Calculated properties

Crystal, Space group, Case, Functional, Remark, Result
rhombohedral Rb2Zr(IO3)6, R-3, -, r2SCAN, -, band center of the strongest IR absorption 662 cm-1; integrated molar absorption coefficient of the strongest IR band 9051 km/mol; sum of IR intensities 21181 km/mol; maximum polar-mode LO frequency ω_LO 833 cm-1
orthorhombic KBaAsO4, Pnma, -, r2SCAN, has imaginary modes, static dielectric constant κ 11.4
triclinic Sr2B2O5, P-1, -, r2SCAN, -, Fröhlich polaron constant α of conduction electrons 2.81; stabilisation energy of the electron polaron 164 meV; electron polaron effective mass 1.0 m_0; Fröhlich α (holes) 9.51; average LO phonon energy 56 meV
orthorhombic Rb2AgNbS4, Fddd, hole-type charge carriers, r2SCAN + spin-orbit coupling, -, Seebeck coefficient S at T = 300 K and doping concentration 1e+18 cm⁻³ 644 μV/K; Seebeck coefficient S at T = 300 K and doping concentration 1e+19 cm⁻³ 446 μV/K; Seebeck coefficient S at T = 300 K and doping concentration 1e+20 cm⁻³ 253 μV/K; Seebeck coefficient S at T = 300 K and doping concentration 1e+21 cm⁻³ 96 μV/K
monoclinic Sr3MoN4, C2/c, -, r2SCAN, -, ε_inf 4.83; ionic permittivity 7.97; refraction index 2.20; double refraction 0.056; reflectivity below the band gap 0.140; α_e 20.1 Å³ per formula unit
rhombohedral GeP, R-3m, calculated at 600 K, r2SCAN+rVV10, -, intragranular κ_lat along the a axis (grain size 100 nm) 15 W/m-K; lattice thermal conductivity along the b axis within a single 100 nm grain 15 W/m-K; grain-interior phonon thermal conductivity parallel to c at 100 nm grain size 0.93 W/m-K
triclinic KAlAs2O7, P-1, hole-type charge carriers, HSE06 + spin-orbit coupling, "The holes are so heavy that they may hop rather than move in bands, which the calculation assumes", Seebeck coefficient S at T = 600 K and doping concentration 1e+18 cm⁻³ 764 μV/K; Seebeck coefficient S at T = 600 K and doping concentration 1e+19 cm⁻³ 565 μV/K; Seebeck coefficient S at T = 600 K and doping concentration 1e+20 cm⁻³ 367 μV/K; Seebeck coefficient S at T = 600 K and doping concentration 1e+21 cm⁻³ 166 μV/K
trigonal BaPt(AsO4)2, P-3, -, r2SCAN, -, "root mean square atomic displacement (Ba, ∥ c, 298 K) 0.106 Å; √⟨u_⊥c²⟩ of Ba at 298 K 0.104 Å; root mean square atomic displacement (Pt, ∥ c, 298 K) 0.076 Å; √⟨u_⊥c²⟩ of Pt at 298 K 0.059 Å; root mean square atomic displacement (As, ∥ c, 298 K) 0.083 Å; √⟨u_⊥c²⟩ of As at 298 K 0.069 Å"